DFT results

Formula & Symmetry & System & experiment & Theory & Result \\
\hline
C₈H₆Cl₄ & P1̄ & on the lattice of C8H6Br4 & - & HSE06+D3(BJ) & computed minimum direct band gap 4.485 eV \\
AlIn₂As₃ & Cm & - & - & HSE06@PBE & computed minimum direct band gap 1.044 eV \\
CdPbSe₂ & P3m1 & at 4 GPa & - & HSE06 & computed minimum direct band gap 1.687 eV; hole effective mass m_h* harmonically averaged over directions 0.819 m_e \\
InGaB₆N₈ & Pmm2 & at 1 GPa & - & HSE06 & computed minimum direct band gap 2.034 eV \\
Cd₂Mg₂CsAs₃ & Pmmm & - & - & WC & computed minimum direct band gap 0.570 eV \\
SiGe₇ & P4̄m2 & -3% uniaxial strain along [001] & - & HSE06 & computed minimum direct band gap 0.669 eV \\
AlLuH₆ & R3̄m & at 8 GPa & - & HSE06 & computed minimum direct band gap 3.825 eV \\
ZnAg₂SiSe₂Te₂ & C2 & - & - & HSE06 & computed minimum direct band gap 1.236 eV \\
SnPSe & Pnna & - & - & N12-SX & computed minimum direct band gap 2.167 eV \\
Al₃Ga₅As₈ & R3m & R3m order with 12% unlike pairs & - & HSE06 & computed minimum direct band gap 1.737 eV; energy relative to the R3m ordering with 38% unlike pairs -1.206 meV per atom \\
ZnHF & Pmn2₁ & on the lattice of MgHF & - & evGW0@PBEsol & computed minimum direct band gap 4.787 eV; median optical transition energy E_med 8.407 eV \\
Bi₂S₃ & P31c & -0.8% biaxial strain in the (0001) plane & Bi2S3 (Pnma): smallest direct gap = 1.7 eV (electrodeposited film) & HSE06 & computed minimum direct band gap 1.774 eV; strain energy 0.661 meV per atom; average in-plane stress (tensile positive) -0.434 GPa \\
C₅H₁₀N₂O₅ & C2/c & at 1.5 GPa & - & GW (G0W0 from PBEsol) & computed minimum direct band gap 7.805 eV \\
beta-SrGeP₂O₈ & - & +2.4% biaxial strain in the (001) plane, other dimensions held & - & HSE06 & computed minimum direct band gap 6.206 eV; median optical transition energy E_med 14.14 eV \\
orthorhombic perovskite ZrSrO₃ & Pnma & +1.2% uniaxial strain along [100] & - & HSE06 & computed minimum direct band gap 5.366 eV; strain energy 1.359 meV per atom; uniaxial stress (+ tensile, − compressive) 2.638 GPa \\
Al₂CO & R3̄m & - & - & MGGAC & computed minimum direct band gap 1.642 eV \\